Calculated properties

formula; case; functional; remark; transition level above valence band of monolayer WS2 (+2/+1) [eV]; transition level below conduction band of monolayer WS2 (+2/+1) [eV]; transition level above valence band of amorphous HfO2 (+2/+1) [eV]; transition level below conduction band of amorphous HfO2 (+2/+1) [eV]
W-on-Hf substitution near the interface between an amorphous HfO2 overlayer and a WS2 monolayer; site in the amorphous HfO2 film, 2.8 Å off interface 1, CN = 6 (O); HSE06+D3(BJ); "one site in one model; not converged with the cell's size; this method missed its lab check"; 1.96; 0.10; 3.24; 2.31